Calculated properties

PET-OMAD-S (machine-learned potential) predicts that ScTaO₄ (C2/c, monoclinic) has a volume of 11 Å³/atom.